| Formula | Space group | Functional | Mean density of states in a window of roughly ±0.2 eV centred on EF [states/eV per atom] |
|---|---|---|---|
| AuPbAlAs2 | Pmmm | GGA-PBE | 0.341 |